Simulation summary

We ran PET-OMAD-S (machine-learned potential) on Cu3AgGe2S6 (space group P1) and found that its volume is 18.7 Å³ per atom.
We ran HSE06 hybrid DFT on a Cr substitutional on vanadium in Zr2TiVC4 (space group R3m) (1 in 4) (remark: doubtful: it includes the strain energy of another functional's geometry) and found that its energy of substitution is 1.42 eV.
We ran r²SCAN+D4 on AgIBr2 (100) (space group C2/m) (7.4 Å film) and found that its ionization energy is 5.87 eV.
When the (110) surface of ZrAg5 (space group P4/mmm) (6.2 Å film) is calculated with HSE06 hybrid DFT (remark: doubtful: it includes the strain energy of another functional's geometry), the E_surf is 1.04 J/m2.